Computed values

Calculations on AlBS3 (space group Cmc2_1, no. 36) (evaluated at temperature T = 300 K) with r2SCAN+rVV10 yield a frequency below which heat is carried in 100 nm grains (50%) of 119 cm-1 and a frequency below which heat is carried in 100 nm grains (90%) of 258 cm-1.